First-principles data

Task: estimate the r2SCAN ΔSCF result for substitutional phosphorus on the aluminum site (PAl) in α-alumina (R$\bar{3}$c) (charge -2, atom: Al with 6 O at 1.82 to 2.35 Å, 2.5 Å from the defect) (remark: such values missed their lab check, which had only other elements).
Answer: core-level Al 2p binding-energy shift (relative to the perfect crystal) -0.79 eV, initial-state part of the Al 2p shift (relative to the perfect crystal) -0.47 eV and final-state (screening) part of the Al 2p shift (relative to the perfect crystal) -0.32 eV

Q: What does PBEsol ΔSCF on r2SCAN geometries give for substitutional strontium on the aluminum site (SrAl) in wurtzite aluminum nitride (P6$_3$mc) (charge -1, atom: Al with 4 N at 1.82 to 1.92 Å, 3.2 Å from the defect) (remark: such values missed their lab check, which had only other elements)?
A: The core-level Al 2p binding-energy shift (relative to the perfect crystal) is -0.66 eV.